Formula & Case & Method & Remark & Result \\
\hline
isolated system of one neutral sodium atom and one neutral phosphorus atom & CM-frame energies, classical scattering off the repulsive wall of the lowest electronic state found & scalar-relativistic ωB97M-V & not checked against measurements & diffusion cross-section Q⁽¹⁾ at E = 100 eV 2.39 Å²; diffusion cross-section Q⁽¹⁾ at E = 300 eV 1.34 Å²; diffusion cross-section Q⁽¹⁾ at E = 1000 eV 0.592 Å²; diffusion cross-section Q⁽¹⁾ at E = 3000 eV 0.234 Å² \\
free-standing (100) slab of antipolar orthorhombic (Pbca) ZrO$_{2}$ with 6 cation layers & orientation given for a 10.1 × 5.3 × 5.1 Å bulk cell, each surface carrying 2 adsorbed HF per 27 Å² & HSE06 on r2SCAN+rVV10 geometries & not checked against measurements & surface energy σ (mean of both faces, relative to the crystal and free HF at 0 K) -0.82 J m⁻²; energy with respect to the bulk monoclinic (P21/c) phase and isolated HF at 0 K -172.1 meV per cation; E$_{rel}$ of the parent crystal (reference: bulk monoclinic P21/c) 55.1 meV per cation; average adsorption energy E$_{ads}$ per HF molecule, referenced to the clean slab (negative if favourable) -2.145 eV \\
dehydrated amorphous SiO$_{2}$ with strained, exposed Si sites and 1.4 free OH/nm² & reacted CO2 (inserted into a surface Si-O bond), adsorbed at a surface density of 0.69 × 10¹⁴ per cm² & r2SCAN on r2SCAN+rVV10 geometries & one small patch, and a learned potential made the glass; the surface is metastable, as it has a lower form; other products may be lower & vacuum level (VL) shift due to the adsorbate, referenced to the adsorbate-free surface 0.50 eV \\
reaction Me-amd* + O* → CH3NC(CH3)NCH2* + OH* on Ru(10-15) & Me-amd: N,N'-dimethylacetamidinate & optB88-vdW//rev-vdW-DF2 & not checked against measurements & reaction energy relative to isolated adsorbed species, without coadsorbate interactions 0.27 eV \\
reaction AlH(Me-amd)* → Al(Me-amd)* + H* on Al/Co-terminated CoAl(110) & Me-amd: N,N'-dimethylacetamidinate & rev-vdW-DF2 & this method missed its lab check & E$_{TS}$ − E$_{IS}$, with the adsorbed reactant as initial state 0.05 eV \\
cleavage of the Si–N bond in the silicon nitride model cluster SiF$_{3}$-NHSiH$_{3}$ by aqueous HF$_{2}$⁻ in the presence of NH$_{4}$⁺ & explicit solvation by 3 extra waters, 1 molar etchant in preassociated form, associative channel & B3LYP-D4/C-PCM & this method missed its lab check; rough, as its top isn't a saddle; ωB97M-V's Si-N barriers are far below those from measured etch rates & ΔG at 25 °C from the lower to the upper of the two points defining the ωB97M-V barrier 40.3 kJ mol⁻¹ \\
zinc-blende Ge$_{0.5}$Si$_{0.5}$ & Nb-for-Ge substitution, ordered approximant, q = -1 defect with 2 unpaired e⁻, free-carrier scattering not included & HSE06 (partly with r2SCAN force constants) + T-matrix and Boltzmann transport & the same calculation in r2SCAN missed its lab check on dopants that give free carriers; leaves out scattering by the defect's spin or reorientation; from a small supercell, whose images affect the defect strongly; the real, disordered material conducts heat much less well & lattice contribution to the thermal conductivity at 300 K with 1 × 10¹⁷ defects per cm³ 132 W/(m K); phononic thermal conductivity at 300 K with 1 × 10¹⁸ defects per cubic centimeter 127 W/(m K); κ$_{ph}$ (T = 300 K, n$_{def}$ = 1 × 10¹⁹ cm⁻³) 100 W/(m K); 300 K lattice thermal conductivity at a defect density of 1E20 cm-3 50.1 W/(m K); lattice thermal conductivity (LTC) with 1 × 10^21 defects/cm^3 at T = 300 K 18.0 W/(m K) \\
SrF$_{2}$ surface with (111) orientation & ligand transfer F* + Al(CH3)3 → CH3* + AlF(CH3)2, which hands CH3 to a top Sr atom (originally bonded to 7 F), periodic surface cell, 1.29 nm² in area & r2SCAN+rVV10 & not checked against measurements; the ligand ends on another atom & ΔE$_{r}$ from isolated reactants to desorbed products 1.03 eV \\
a 6-atom Ru cluster on monolayer h-BN & lowest form found, unreacted with the surface & PBEsol & the same calculation in r2SCAN+rVV10 missed its lab check & binding energy per atom relative to isolated adatoms (positive = bound) 3.04 eV; adatom detachment energy (one atom, final state an isolated adatom) 4.12 eV; formation energy per metal atom (reference: bulk metal) 3.11 eV; cohesive energy per atom of the adsorbed cluster, including its bonding to the surface, vs. free atoms (positive = bound) 4.66 eV; binding energy relative to separate adsorbed clusters of 4 and 2 atoms (positive if bound) 6.42 eV; binding energy relative to separate adsorbed clusters of 3 and 3 atoms (positive if bound) 7.15 eV \\
cleavage of the Si–Si bond in the Si cluster model SiH(SiH$_{3}$)$_{2}$-SiH$_{3}$ by aqueous OH⁻ & with 3 extra explicit water molecules and 1 M etchant, via an associative route & DLPNO-CCSD(T)/CBS//B3LYP-D4 plus ωB97M-V/SMD solvation & this method missed its lab check & free energy of the product complex with respect to the isolated reactants at 25 °C -57.6 kJ mol⁻¹ \\
Ge (Fd-3m) with Bi on 1.56% of the Ge sites (6.8×10²⁰ cm⁻³) & periodic array of neutral dopants, at the undoped r2SCAN lattice, no spin-orbit coupling, conduction band edge taken at L & TASK on r2SCAN geometries & not checked against measurements & height of the Fermi level above the conduction band bottom for rigid-band doping of the pure crystal to the same free-electron density 0.418 eV; rigid-band DOS at E$_{F}$ of the host at the same n-type carrier concentration 3e+21 per eV per cm³ \\
amorphous In-Ga-Zn-O (In:Ga:Zn = 1:1:4) & O atom (bonded to 1 Ga and 3 Zn; 3.85 Å from the defect) at an O vacancy (charge 0; the missing O was bonded to 1 In, 1 Ga and 1 Zn; nearest metals In at 1.9 Å, Zn at 2.0 Å, Ga at 2.0 Å, Zn at 3.2 Å and Zn at 3.3 Å) & HSE06 on r2SCAN geometries & such values missed their lab check; a learned potential made the glass; it may ionize in a larger cell & ¹⁷O QCC (C_Q) 1.43 MHz \\
bare (110) face of tungsten & reaction C4H9* + NH3 → C4H10 + NH2* at a full inhibitor layer of butanethiol (bound by BuSH → C4H9* + S* + ½ H2; 2.7 per nm²), 1.48 nm² of surface per supercell & r2SCAN+rVV10 & this method missed its lab check on layers' densities and losses; includes a rearrangement of the surface & activation energy E$_{a}$ referenced to the adsorbed state 1.09 eV \\
β-Si$_{3}$N$_{4}$(0001) surface with 6.0 NH$_{2}$/nm² and 6.0 NH/nm² & reaction N-Ta(NtBu)(NEt2)2* + NH3 → N-Ta(NtBu)(NH2)(NEt2)* + HNEt2 (co-reactant's ligand exchange; following N-H* + Ta(NtBu)(NEt2)3 → N-Ta(NtBu)(NEt2)2* + HNEt2; the grafted Ta is bonded to one NH of the surface), slab model with a 1.50 nm² lateral cell & r2SCAN+rVV10 & - & r(Ta-N), bond formed, in the product geometry 1.99 Å \\
gaseous BHF2 & name: difluoroborane & binary-encounter-Bethe (BEB) theory on Hartree-Fock orbitals with an ωB97M-V threshold & not checked against measurements & peak electron-impact total ionization cross section (TICS) 3.69 Å²; electron energy at the ionization cross section maximum 112 eV \\
gaseous BMeI & name: iodo(methyl)boron & binary-encounter-Bethe (BEB) theory on Hartree-Fock orbitals with an ωB97M-V threshold & not checked against measurements & total ionisation cross section σ$_{ion}$ for 8 eV electrons 0.0651 Å²; total ionisation cross section σ$_{ion}$ for 10 eV electrons 0.397 Å²; total ionisation cross section σ$_{ion}$ for 12 eV electrons 1.20 Å²; total ionisation cross section σ$_{ion}$ for 15 eV electrons 2.71 Å²; total ionisation cross section σ$_{ion}$ for 20 eV electrons 5.19 Å²; total ionisation cross section σ$_{ion}$ for 30 eV electrons 8.20 Å² \\
tetragonal rutile tin dioxide & Ir-for-Sn substitution & DD-RSH-CAM & - & shortest Ir–O bond length, q = 0 1.98 Å; Ir dopant offset from the lattice site at q = 0 0.01 Å; shortest Ir–O bond length, q = -1 2.06 Å; Ir dopant offset from the lattice site at q = -1 0.01 Å \\
loss of one H atom from adsorbed CH$_{3}$NH to the surface, forming CH$_{2}$NH* and H*, on Si-terminated Mo$_{5}$Si$_{3}$(110) & - & rev-vdW-DF2 & this method missed its lab check & E$_{TS}$ − E$_{IS}$, with the adsorbed reactant as initial state 1.77 eV \\
an isolated pair of neutral Rb and Mo atoms & lowest electronic state found, relative to the separate atoms & scalar-relativistic MP2 & not checked against measurements & interaction energy ΔE$_{int}$ at 0.45 Å 3283.6 eV; interaction energy ΔE$_{int}$ at 0.5 Å 2341.4 eV; interaction energy ΔE$_{int}$ at 0.6 Å 1278.3 eV; interaction energy ΔE$_{int}$ at 0.7 Å 764.3 eV; interaction energy ΔE$_{int}$ at 0.8 Å 481.6 eV; interaction energy ΔE$_{int}$ at 0.9 Å 308.9 eV \\
amorphous In-Ga-Zn oxide (In:Ga:Zn = 10:1:1) & In atom (neighbours O at 2.07, 2.08 and 2.09 Å; nearest metal In at 3.20 Å; 1.69 Å from the defect) with the most spin in its sphere at an O vacancy (charge +1; the missing O was bonded to 3 In; nearest metals In at 1.7 Å, In at 2.1 Å, In at 2.7 Å, In at 3.0 Å and In at 3.5 Å) & LAK on r2SCAN geometries & a learned potential made the glass; the structure isn't a minimum in HSE06; this form is never the stable one in HSE06 & N$_{s}$↑ − N$_{s}$↓ in the atom's PAW sphere 0.102 electrons; p-projected spin density integrated over the atomic PAW sphere 0.096 electrons; d-projected spin population within the atomic PAW sphere 0.001 electrons \\
Fm3̄m Al$_{0.67}$Sc$_{0.33}$N with oxygen on 12.5% of its anion sites and charge-compensating vacancies on 4.17% of its cation sites & zero external stress, random alloy modelled by one Al$_{30}$Sc$_{16}$N$_{42}$O$_{6}$ SQS & PBEsol & the same calculation in r2SCAN+rVV10 missed its lab check & E − E$_{wz}$ 21.2 meV per formula unit \\
Si_2O≡Si• center near the interface in model 2 of HfO$_{2}$/SiO$_{2}$ on Si(001) & d = 0.6 Å into Si, interface 1: upper Si(001)/SiO$_{2}$ & HISS & one site in one model; the same calculation in HSE06 failed its lab check & +1/0 CTL with respect to the VBM of Si 0.36 eV \\
transition state of the second step of aqueous silicon–nitrogen bond cleavage by HF$_{2}$⁻ in the silicon nitride model compound Si(NH$_{2}$)$_{2}$F–NHSiH$_{3}$ & 1 further explicit water, etchant at 1 mol/L, associative path; at this point: 2 H transfers & B3LYP-D4/C-PCM & - & Si-N bond distance (bond to the leaving group) 1.745 Å; magnitude of the imaginary frequency ν‡ 937 cm-1 \\
reduced-density amorphous InGaZnO$_{4}$ (ρ = 5.24 g cm⁻³) & O atom (of a hydroxyl; neighbours Zn at 1.99 Å (which has 4 O), In at 2.19 Å (4 O); H at 0.968 Å; 0.97 Å from the defect) at interstitial H (charge -1; as a hydroxyl; nearest metals In at 2.6 Å, Zn at 2.6 Å, Ga at 3.0 Å, Ga at 3.0 Å and Ga at 3.1 Å) & HSE06 ΔSCF on r2SCAN geometries & a learned potential made the glass; metals trap two of the electrons, and in HSE06 such forms are almost never as stable as charge +1; without the cell's charged background, about 0.2 eV higher per unit of positive charge & O 1s core-level binding energy shift relative to the O average in the defect-free film 0.66 eV \\
gaseous Fe(acac)2⁺ & sextet, cation of: bis(acetylacetonato)iron & B2GP-PLYP-D3(BJ)//ωB97X-D3(BJ) & - & electronic energy of the quartet relative to the sextet 0.41 eV \\
isolated system of one neutral tin atom and one neutral xenon atom & lowest state found, referenced to the free atoms & scalar-relativistic PBE0 & not checked against measurements & interaction energy ΔE$_{int}$ at 0.35 Å 9741.7 eV; interaction energy ΔE$_{int}$ at 0.4 Å 6828.9 eV; interaction energy ΔE$_{int}$ at 0.45 Å 4935.7 eV; interaction energy ΔE$_{int}$ at 0.5 Å 3650.5 eV; interaction energy ΔE$_{int}$ at 0.6 Å 2056.5 eV; interaction energy ΔE$_{int}$ at 0.7 Å 1217.6 eV \\
C-type yttrium oxide & Ti-for-Y substitution, defect charge +1, at the Y position coordinated by 6 oxygen atoms at 2.28 Å & r2SCAN & such values missed their lab check, which had only other elements & average change in yttrium 3d binding energy from its perfect-crystal value for 6 atoms 3.5 Å from the defect center (initial-state approximation) 0.40 eV; average change in yttrium 3d binding energy from its perfect-crystal value for 3 atoms 4.0 Å from the defect center (initial-state approximation) 0.31 eV \\
gaseous AsHMe & name: hydrido(methyl)arsenic & binary-encounter-Bethe (BEB) theory on Hartree-Fock orbitals with an ωB97M-V threshold & not checked against measurements & total ionisation cross section σ$_{ion}$ for 10 eV electrons 0.225 Å²; total ionisation cross section σ$_{ion}$ for 12 eV electrons 0.795 Å²; total ionisation cross section σ$_{ion}$ for 15 eV electrons 1.84 Å²; total ionisation cross section σ$_{ion}$ for 20 eV electrons 3.63 Å²; total ionisation cross section σ$_{ion}$ for 30 eV electrons 5.95 Å²; total ionisation cross section σ$_{ion}$ for 50 eV electrons 7.47 Å² \\
Mg in place of Hf in a stack of (010) monoclinic HfO$_{2}$ between (001) TiN electrodes & in monoclinic HfO$_{2}$, 3.2 Å from the outermost electrode layer at interface 1, site with 7 O nearest neighbours, areal density 9.4×10¹³ cm⁻² & PBEsol & one site in one model; not checked against measurements & formation energy at the electrode's Fermi level (against hcp Mg and hcp Hf) 1.32 eV \\
single Ir adatom on 1L-MoS$_{2}$ & no reaction with the surface & HSE06+D3(BJ)//r2SCAN+rVV10 & the same calculation in r2SCAN+rVV10 missed its lab check & binding energy relative to the free atom (positive = bound) 3.08 eV \\
Al-doped polar orthorhombic Hf$_{0.5}$Zr$_{0.5}$O$_{2}$ (Pca2₁) with Al on 6.25% of cation sites and charge-compensating vacancies on 1.56% of O sites & (001) film with ε$_{xx}$ = ε$_{yy}$ = -2% in the film plane, one quasirandom Hf$_{15}$Zr$_{15}$Al$_{2}$O$_{63}$ supercell, monodomain, index 1 for the long axis, index 3 for the polarization direction relative to fluorite & LDA & not checked against measurements & elastic constant C$_{44}$ 76 GPa; elastic constant C$_{55}$ 82 GPa; elastic constant C$_{66}$ 127 GPa \\
P replacing Si at the (114)[1$\bar{1}$0] STGB in C11b WSi$_{2}$ & energetically preferred site, 0.82 nm² of boundary area per solute atom & r2SCAN & - & shortest P-Si distance from the solute 2.33 Å; shortest P-W distance from the solute 2.50 Å; Bader charge of the phosphorus solute -1.04 e; V$_{Voronoi}$ of the P solute 14.4 Å3 \\